Computed values

According to r2SCAN meta-GGA, Cs₂U₂W₂O₁₃ (space group P1̄) has an energy above the hull (EAH) of 0.0 meV per atom, an atomization energy per atom of 6.22 eV/atom, a density of 6.03 g/cm^3 and a ΔH_f (incl. SOC) of -2.793 eV/atom.
At the r2SCAN+rVV10 level, Na₂AgSbI₆ (space group R3) shows an energy above the hull (EAH) of 32 meV per atom, an atomization energy per atom of 2.45 eV/atom, a density of 4.76 g/cm^3 and a ΔH_f (incl. SOC) of -0.742 eV/atom.